Simulation summary

Compound & Space group & Method & V/N [Å^3/atom] \\
\hline
V3Nb3C4 & Amm2, #38 & r2SCAN meta-GGA & 10.8 \\
ordered Ba3Mo0.5W1.5O9 & R3, #146 & r2SCAN meta-GGA & 14.9 \\
AgHoTe2 & P-421m, #113 & r2SCAN meta-GGA & 29.8 \\
HfTiCu & P4/mmm & PET-MAD-S 1.6 (machine-learned potential) & 16.9 \\